Simulation summary

- Rh₃ScLa₂Ge₄ in P-4m2: r²SCAN rigidity modulus 38.9 GPa, elastic modulus 105 GPa, Poisson coefficient 0.35, mass per unit volume 7.75 g/cm3, bulk modulus under hydrostatic loading 118 GPa, Ranganathan–Ostoja-Starzewski anisotropy index 0.34